DFT results

- VS2, two-dimensional structure: DFT (r2SCAN) E_vac − E_CBM 5.8 eV